First-principles data

Al2 Co1 Cu6 Ru3 [Cm], uniaxially strained by +3% along [010] / DFT-PBEsol / magnetization M 0.17 μB per atom
Ag2 Ge1 O4 Sr1 [I222] / DFT-r2SCAN / atomic volume 14.7 Å3/atom